Calculated properties

[r²SCAN+rVV10] AuScCl4 [No. 15]: magnetization M = 0.0 μ_B/atom
[r²SCAN+rVV10] Hg3(BO3)Cl [No. 160]: magnetization M = 0.0 μ_B/atom
[DFT (r2SCAN)] CsAlSi2O6 [No. 20]: magnetization M = 0.0 μ_B/atom
[rev-vdW-DF2] PtAu2Br6 [P-31m]: magnetization M = 0.0 μ_B/atom